First-principles data

According to r²SCAN+rVV10//rev-vdW-DF2, the surface reaction WO2Br2_ads → WOBr2_ads + O_ads on single-crystal W(110) (remark: this method puts whole depositions too far uphill; a bond is so stretched that an adsorbate may be little more than its pieces) has a reaction energy (each species adsorbed separately) of -0.26 eV. At the RPBE//rev-vdW-DF2 level, Ir(acac)3* decomposition to Ir(acac)2* and acac* over Ir(111) (acac: acetylacetonate) (remark: this method puts whole depositions too far uphill) shows a reaction energy (each species adsorbed separately) of -0.46 eV. According to ωB97M-V//r²SCAN+rVV10, the reaction [CHO2]* + Ru(EtCp)2 → EtCp* + [CHO2]Ru(EtCp) (Ru(EtCp)2 = bis(ethylcyclopentadienyl)ruthenium) at a full inhibitor layer of HCOOH (bound by HCOOH + OH* → CHO2* + H2O; 4.1 per nm²), less one molecule per cell, on amorphous SiO2 with 4.1 OH/nm² (1.45 nm² cell) (remark: not checked against measurements; one patch of a glass that a learned potential made; the separated products may be too high; the slab has a lower form) has a reaction energy (from the separated reactants to the separated products) of 2.61 eV. At the optB88-vdW//r²SCAN+rVV10 level, the reaction H2 → H* + H* (with one H going to the surface's N) on clean (100)-oriented TiN surface (1.16 nm² cell) (remark: not checked against measurements) shows a reaction energy (from the separated reactants to the adsorbed products) of 0.73 eV. According to optB88-vdW//rev-vdW-DF2, the reaction MoO2(acac)2* + O* → MoO2(CH3C(O)CC(CH3)O)(acac)* + OH* on Mo(110) (acac: acetylacetonate) (remark: this method puts whole depositions too far uphill; close to its periodic image, so may depend on the cell's size) has a reaction energy (each species adsorbed separately) of 0.14 eV. At the rev-vdW-DF2 level, iodine abstraction by the Si-terminated CoSi2(111) surface (SiI3N(C(CH3)(NCH(CH3)2))(CH(CH3)2)* → SiI2N(C(CH3)(NCH(CH3)2))(CH(CH3)2)* + I*) (remark: not checked against measurements; a lower, chelated state may have been missed) shows a reaction energy (each species adsorbed separately) of -2.24 eV. At the optB88-vdW//r²SCAN+rVV10 level, the reaction HfCp(NMe2)3 → C11H22HfN3* + H* (by C-H scission; HfCp(NMe2)3 = (cyclopentadienyl)tris(dimethylamido)hafnium) at a full inhibitor layer of HCOOH (bound by HCOOH → CHO2* + ½ H2; 7.6 per nm²) on clean Ru(0001) (1.57 nm² cell) (remark: not checked against measurements; a product has no bond to the surface, and might desorb; the inhibitors move aside, over an unknown barrier) shows a reaction energy (from the separated reactants to the adsorbed products) of 0.00 eV. According to rev-vdW-DF2//r²SCAN+rVV10, the etch step (*N)2(*NH)SiF + ClF3(g) → (*N)2SiF2 + *NH(ClF2) (ClF3 breaking the Si-N back bond (to *NH)) on β-phase Si3N4(0001) with mixed surface termination, 6.0 NH2 plus 6.0 NH per nm² (1.50 nm² cell) (remark: not checked against measurements; other bonds change too) has a reaction energy (from the separated reactants to the product, at the best site found) of 1.54 eV. At the RPBE//rev-vdW-DF2 level, MoOBr* → MoO* + Br* on the Mo/N-terminated β-Mo2N(001) surface (remark: this method puts whole depositions too far uphill) shows a reaction energy (each species adsorbed separately) of 0.84 eV. According to RPBE//rev-vdW-DF2, CH3CCH* dissociation into CH3CC* and H* on the Si-terminated C49-TiSi2(021) surface (a < c < b) (remark: not checked against measurements) has a reaction energy (each species adsorbed separately) of 0.19 eV. At the r²SCAN+rVV10//rev-vdW-DF2 level, the reaction Mo(Cp)* + H* → Mo* + CpH* on Mo/Si-terminated tetragonal MoSi2(110) (remark: this method puts whole depositions too far uphill) shows a reaction energy (each species adsorbed separately) of 1.46 eV. According to optB88-vdW//rev-vdW-DF2, the reaction CuCl* + BH2* → Cu* + BH2Cl* on Cu(111) (remark: this method puts whole depositions too far uphill) has a reaction energy (each species adsorbed separately) of -0.02 eV. According to rev-vdW-DF2, CH3C(CH2)CH2* → CH3C(CH)CH2* + H* on the N-terminated ε-TaN(10-11) surface (remark: not checked against measurements) has a reaction energy (each species adsorbed separately) of -0.69 eV. According to rev-vdW-DF2 on r²SCAN+rVV10 geometries, the reaction Si-O + HBr → Si-Br + H-O of one molecule with one Si-O bond in Si2N2O in the amorphous state (at one 1.6 Å bond picked as typical, with the attacked Si bonded to 3 O and 1 N, and the leaving O to 2 Si at an angle of 145° to the bond) (remark: the same calculation in r2SCAN+rVV10 missed its lab check on reaction energies; a learned potential made the glass; other bonds change too; the attacked bond doesn't fully break) has a reaction energy (from the free gas and the empty glass, negative if favourable) of 2.23 eV. According to PBE0-D3(BJ) on r²SCAN+rVV10 geometries, the reaction Sr-O + H2O → Sr-OH + H-O of one molecule with one Sr-O bond in amorphous SrTiO3 (at one 2.63 Å bond picked for a low transition state, with the attacked Sr bonded to 7 O, and the leaving O to 1 Ti and 3 Sr at angles of 90°, 118° and 145° to the bond) (remark: the same calculation in r2SCAN+rVV10 missed its lab check on reaction energies; a learned potential made the glass; other bonds change too; the search is unsure in glasses with a metal; the attacked bond doesn't fully break) has a reaction energy (from the free gas and the empty glass, negative if favourable) of -1.12 eV. At the optB88-vdW//rev-vdW-DF2 level, SiH3SiH2 dissociation into SiH3 and SiH2 on the Si-terminated (011) surface of MnP-type RhSi (lattice axes b < a < c) (remark: not checked against measurements; an adsorbate has partly split) shows a reaction energy (each species adsorbed separately) of -0.50 eV. According to rev-vdW-DF2, the reaction Al(dmap)Cl* → Al(dmap)* + Cl* on Al-terminated θ-CuAl2(001) (dmap: 1-dimethylamino-2-propoxide) (remark: this method puts whole depositions too far uphill) has a reaction energy (each species adsorbed separately) of 0.38 eV. At the rev-vdW-DF2 level, the reaction NHNH* → NHN* + H* on Ni(111) (remark: not checked against measurements) shows a reaction energy (each species adsorbed separately) of -0.13 eV. According to r²SCAN+rVV10, the reaction Cl* + H* → HCl(g) (recombinative desorption) at neighbouring atoms of two dimers in one row (Si-Cl and Si-H) on otherwise H-passivated Si(001) 2×1 strained −3.0% in plane (2.22 nm² cell) (remark: not checked against measurements; a state with two lone dangling bonds may have a lower, spin-polarized form) has a reaction energy (to the separated products) of 3.20 eV, a reaction energy (to the adsorbed products, before desorption) of 3.07 eV and a desorption energy of the gaseous product of 0.13 eV. At the optB88-vdW//rev-vdW-DF2 level, the reaction Al(CH3CH(CH2)CH3)3F* → Al(CH3CH(CH2)CH3)2F* + CH3CH(CH2)CH3* on Al/Ir-terminated IrAl(110) (remark: this method puts whole depositions too far uphill; a bond is so stretched that an adsorbate may be little more than its pieces) shows a reaction energy (each species adsorbed separately) of -0.92 eV. At the r²SCAN+rVV10//rev-vdW-DF2 level, the reaction Ni(CO)2* → Ni(CO)* + CO* on Ni/Si-terminated NiSi(111) (remark: this method puts whole depositions too far uphill) shows a reaction energy (each species adsorbed separately) of -0.36 eV. At the RPBE//rev-vdW-DF2 level, the reaction cyclo[C(CH2CH3)(O)CHCHCHCH]* → (EtCp)* + O* on Co(0001) (remark: not checked against measurements) shows a reaction energy (each species adsorbed separately) of -1.05 eV. According to RPBE//rev-vdW-DF2, the reaction SiCl3I* → SiCl2I* + Cl* on Si-terminated TiSi(210) (axes b < c < a) (remark: not checked against measurements) has a reaction energy (each species adsorbed separately) of -1.25 eV. At the r²SCAN+rVV10//rev-vdW-DF2 level, the reaction Al(C2H5)2F* → Al(C2H5)2* + F* on Al/Ni-terminated NiAl(110) (remark: this method puts whole depositions too far uphill) shows a reaction energy (each species adsorbed separately) of 0.63 eV. At the r²SCAN+rVV10//rev-vdW-DF2 level, the reaction Co(CH2CHCH2)* + H* → Co* + CH3CHCH2* on Al/Co-terminated CoAl(110) (remark: this method puts whole depositions too far uphill; the energy of spin polarization is rev-vdW-DF2's; the program warned about an electronic state; the slab's lower magnetic state isn't used) shows a reaction energy (each species adsorbed separately) of 0.35 eV. According to RPBE//rev-vdW-DF2, the surface reaction Al(N(CH3)2)F2(ads) → AlF2(ads) + N(CH3)2(ads) on Al-terminated γ-TiAl(110) (remark: this method puts whole depositions too far uphill) has a reaction energy (each species adsorbed separately) of 0.50 eV. At the rev-vdW-DF2 level, dissociation of H from adsorbed BH2OC(CF3)(CHC(CF3)(O)), leaving BHOC(CF3)(CHC(CF3)(O))* with H* also adsorbed, at Rh(211) (remark: not checked against measurements) shows a reaction energy (each species adsorbed separately) of -0.32 eV. At the ωB97M-V//r²SCAN+rVV10 level, the ligand transfer F* + HCOOH → HCOO* + HF, which hands HCOO to a top Hf atom (originally bonded to 5 F and 3 O) on fluorinated m-HfO2(-111) with 18.3 F/nm² (1.31 nm² cell) (remark: not checked against measurements; the product has a lower form; the starting site has a lower form; the surface is metastable, as it has a lower form) shows a reaction energy (from the separated reactants to the separated products) of 0.40 eV and a desorption energy of the gaseous product of 0.45 eV. According to r²SCAN+rVV10, the reaction [C4H9O]* + Ru(tmm)(CO)3 → [C4H9O]Ru(tmm)(CO)2* + CO (Ru(tmm)(CO)3 = tricarbonyl(trimethylenemethane)ruthenium) at a full inhibitor layer of butanal (bound by butanal + H* → C4H9O*; 3.0 per nm²) on hydroxylated monoclinic ZrO2(-111) with 4.5 bridging OH nm⁻² (1.33 nm² cell) (remark: not checked against measurements; the separated products may be too high) has a reaction energy (from the separated reactants to the separated products) of 1.41 eV. According to rev-vdW-DF2//r²SCAN+rVV10, the reaction [C6H6N]* + MoO2Cl2 → Cl* + [C6H6N]MoO2Cl at a full inhibitor layer of aniline (bound by aniline + OH* → C6H6N* + H2O; 2.7 per nm²), less one molecule per cell, on amorphous TiO2 with 4.1 OH/nm² (1.46 nm² cell) (remark: not checked against measurements; one patch of a glass that a learned potential made) has a reaction energy (from the separated reactants to the adsorbed products) of -1.09 eV. According to r²SCAN+rVV10//rev-vdW-DF2, the elementary step CHCC* + * → CH* + C2* on Al-terminated Al3Ta(110) (remark: not checked against measurements) has a reaction energy (each species adsorbed separately) of 1.54 eV. At the optB88-vdW//rev-vdW-DF2 level, the dissociation of adsorbed SiF into adsorbed F and adsorbed Si on the Si-terminated Mo3Si(110) surface (remark: not checked against measurements) shows a reaction energy (each species adsorbed separately) of -0.04 eV.